(115) AuPt7Mg2 surface (space group No. 123) by DFT (r2SCAN) → workfunction 4.98 eV